Calculated properties

When Os2Y (Fd-3m) is calculated with DFT (r2SCAN), the density ρ is 14.51 g/cm³, the atomisation energy per atom is 7.07 eV/atom and the DOS at the Fermi level is 1.046 per eV per atom.

When CoCrWO6 (P312) (wavelength: 193) is calculated with hybrid DFT (HSE06), the HSE06 refractive index at 193 nm is 2.13 and the Δn at 193 nm (HSE06 bands) is 0.029.

When TaZr3C4 (Cmmm) is calculated with DFT (r2SCAN), the net magnetization is 0.0 Bohr magnetons per atom.

We ran DFT-LDA on NaMg2Si4As7 (P21) and found that its mean atomic volume is 23 A^3/atom.